With r2SCAN+D4, we obtain for NbGaSi (I4_1/amd) a mean atomic volume of 15 Å3/atom.

Calculations on ScInSe2 (R-3m) with vdW-DF-cx yield a formation energy of -1.2 eV/atom.

Calculations on CuNi8F24 (P1) with r2SCAN meta-GGA (remark: the magnetic order is undecided) yield a largest local moment of 1.73 μ_B, a magnetization of 0.16 T, an abs((N_↑ − N_↓)/(N_↑ + N_↓)) at EF of 100 % and an energy of the lowest non-ferromagnetic order relative to the ferromagnetic state of -28 meV per magnetic atom.

With the Bethe-Salpeter equation for an X-ray absorption spectrum (on r2SCAN's bands), we obtain for NF3 (P2_13) a X-ray absorption cross section at the first maximum of the fluorine K edge from the Bethe–Salpeter equation of 4.81 Mb.

Calculations on GaSiSe (R-3m) with r2SCAN+D4 yield a calculated band gap of 1.2 eV.

Calculations on Y5RhAu9 (I4) with r2SCAN meta-GGA yield a density of 12.46 g cm⁻³, an E_compound − E_competing phases of 29 meV per atom, an atomization energy per atom of 4.67 eV/atom and a total density of states (TDOS) at EF of 0.35 per eV per atom.

With ensemble Monte Carlo (on r2SCAN's valleys corrected by HSE06), we obtain for NaBC5 (P-6m2) (bands: hse06, direction: fastest, kelvin: 300, field: 100, length: 50) a longitudinal electron mobility (∥ E, Monte Carlo) of 2700 cm²/(V s).

With r2SCAN+rVV10, we obtain for ordered Mg0.5Cd0.5SnP2(1 0 1) (I-4) an E_surf of 0.9 J/m2.

With r2SCAN+rVV10, we obtain for Ga3Al6Sb5As4 (Imm2) a B0 of 65 GPa.

With r2SCAN meta-GGA, we obtain for Rb2Ag5Au5 (Pmmm) a lowest principal resistivity ρ_min at 300 K (phonon scattering only) of 5.75 μΩ cm, a ratio of the resistivity along the least conductive direction to that along the most conductive of 3.54, a phonon-limited resistivity at 77 K from the Ziman formula (r2SCAN) of 2.48 μΩ cm, a temperature coefficient of resistivity (TCR) due to electron-phonon scattering at 300 K, calculated with r2SCAN of 0.340 % per K, a r2SCAN Drude scattering time τ at 300 K of 16.4 fs and a ħω_p (r²SCAN) of 5.22 eV.

Calculations on Ta2WB2(2 2 1) (P4/mbm) with r2SCAN meta-GGA yield an E_surf of 3.7 J/m2.

Calculations on Mo3Tc2Si3 (Ibam) (spin-orbit: if heavy) with anisotropic Eliashberg theory in r2SCAN yield a superconducting transition temperature from anisotropic Eliashberg theory in r2SCAN, including any correction for spin-orbit coupling of 12.6 K.

With anisotropic Eliashberg theory in r2SCAN, we obtain for Pd4Be7Si (P-3m1) (spin-orbit: if heavy) a superconducting transition temperature from anisotropic Eliashberg theory in r2SCAN, including any correction for spin-orbit coupling of 1.3 K.

Calculations on antiperovskite Mn4N (Pm-3m) with r2SCAN meta-GGA yield a total magnetic moment per atom of 1.2 μB/atom. As measured, it has a saturation moment per atom of 0.23 μB (ε, extrapolated to 0 K).

With Slack's formula on r2SCAN's elastic constants, we obtain for PaTa2B3O12 (C2/c) a Slack-model lattice thermal conductivity κL at 300 K of 7.9 W/m·K.

With vdW-DF-cx, we obtain for BiScS3 (R3m) a formation energy of -1.2 eV/atom.

Calculations on Ti4Be5Si3 (P2) with phonons alone in r2SCAN, at 300 K yield an electronic mean free path ℓ at T = 300 K from r²SCAN, with any spin–orbit coupling correction included of 11.5 nm and a resistivity due to electron-phonon scattering at 300 K of 19.10 μΩ cm.

Calculations on TlCu4TeSe2 (P4/mmm) with isotropic Eliashberg theory in r2SCAN yield a Tc (iso. Eliashberg, r2SCAN) of 0.0 K.

Calculations on Cu2ZnO2 (P4_12_12) with r2SCAN meta-GGA yield a B0 of 120 GPa.

With r2SCAN meta-GGA, we obtain for Y3Ir5Cu (P-3m1) a density of 13.60 g cm⁻³, an E_compound − E_competing phases of -8 meV per atom, an atomization energy per atom of 6.54 eV/atom and a total density of states (TDOS) at EF of 0.59 per eV per atom.

Calculations on ScMgB4 (Pmma) with r2SCAN meta-GGA yield a mean atomic volume of 10 Å3/atom.

With r2SCAN meta-GGA, we obtain for La5Si3O13 (P6_3/m) a B0 of 126 GPa.

With G0W0 with spin-orbit coupling, we obtain for half-Heusler LiInSi a calculated band gap of 0.6 eV.

With r2SCANh, we obtain for Zn3Si2As6H4 (I-42d) an electronic dielectric constant of 7.92, a frequency of the softest optical mode at the Brillouin-zone center of 41 1/cm and a highest phonon frequency at Γ with the non-analytical term correction of 2265 1/cm.

Calculations on NaBaBr3 (Pnma) with r2SCAN meta-GGA yield a rigidity modulus of 12 GPa and an elastic modulus of 32 GPa.

With r2SCAN meta-GGA, we obtain for BaPdF5 (C2/c) a density of 5.45 g cm⁻³, an E_compound − E_competing phases of 15 meV per atom and an atomization energy per atom of 4.19 eV/atom.

Calculations on ZrS3 (P2_1/m) with r2SCAN+rVV10 yield a density of 3.72 g cm⁻³, an E_compound − E_competing phases of -92 meV per atom and an atomization energy per atom of 5.24 eV/atom. Measurements on it find a density of 3.66 g/cm³ (monoclinic, 298 K).

Calculations on LiCu5Ta2Te8 (P-4m2) (temperature: 300) with Boltzmann equation in r2SCAN+rVV10 yield an average frequency-normalised phonon linewidth at 300 K (Boltzmann transport, r2SCAN) of 11.25 %.

With r2SCAN+rVV10, for the best-conducting or the mean polarisation, we obtain for KCu2Se2 (I4/mmm) a lowest plasmon resonance energy (max-conductivity or avg. polarization) of 1.55 eV.

With HSE06+D3, we obtain for CdI2-type SiS2 (P-3m1) a formation energy of -0.7 eV/atom. In experiments on SiS2 (Ibam), the formation enthalpy is -250.6 kJ/mol (298 K).

With HSE06 hybrid DFT, we obtain for CuGaAlF7 (Cc) a calculated direct gap Eg^dir of 3.40 eV and a calculated electronic band gap Eg with SOC included of 3.37 eV.

With r2SCAN+U, we obtain for PbCoSiO4 (P6_3) (remark: the magnetic order is undecided) a largest local moment of 2.51 μ_B, a magnetization of 0.00 T and an energy of the lowest non-ferromagnetic order relative to the ferromagnetic state of -2 meV per magnetic atom.